Computed values

| crystal | symmetry | case | functional | result |
|---|---|---|---|---|
| Ca$_2$N$_2$Br | C2/c | +1% biaxial strain in (010), no Poisson relaxation | v2-sregTM | calculated band-gap energy 0.0 eV |
| Ni$_3$Hf$_2$Si$_4$ | P-3m1 | - | MACE-MPA-0 (machine-learned potential) | formation energy per atom -0.4 eV per atom |
| Ga$_3$Ag$_2$Sr | P6/mmm | - | PET-OMat-S (machine-learned potential) | formation energy per atom -0.3 eV per atom |
| Ga$_2$Ni$_4$YLa | P-6m2 | - | SevenNet-0 (machine-learned potential) | lowest ω$_{opt}$(Γ) (< 0 if imaginary) 52.64 cm⁻¹ |